Calculated properties

compound, system, method, remark, oxygen height increase Δh at 4.75 fs [Å], oxygen height increase Δh at 10.37 fs [Å], oxygen height increase Δh at 18.17 fs [Å], oxygen height increase Δh at 27.17 fs [Å], oxygen height increase Δh at 40.67 fs [Å], oxygen height increase Δh at 57.17 fs [Å]
a-SiO2 with 1.4 free OH/nm², "recoil ejection of O from the surface, 1.45 nm² slab at 0 K, O launched at 11.25 eV along the outward normal from 0.64 Å below the top atom, 2 bonds to substrate Si, single run", r2SCAN molecular dynamics, a learned potential made the glass, 0.54, 1.06, 1.58, 2.01, 2.51, 3.01